Simulation summary

Within ωB97X-D3(BJ), the transition state of the gas-phase protolysis MoO2Br2 + (CH3)3CNH2 → MoO2((CH3)3CNH)Br + HBr (on the singlet potential energy surface) is found to have a magnitude of the imaginary frequency of 746 cm-1 and a total Hirshfeld charge on the first reactant's atoms of -0.18 e.